Simulation summary

Compound  Symmetry  Case  Method  Remark  Maximum zone-center phonon frequency (no LO-TO splitting) [cm⁻¹]
rocksalt ZrN  -  -3% biaxial strain parallel to (001), zero out-of-plane strain  r2SCAN  without LO-TO splitting  574
antifluorite Na<sub>2</sub>O  -  -  PBE  without LO-TO splitting  268
rhombohedral PtAl  R-3m  -  MACE-MPA-0 (machine-learned potential)  without LO-TO splitting  255
cubic Si<sub>3</sub>NbN<sub>4</sub>  Pm-3m  -  r2SCAN  without LO-TO splitting  520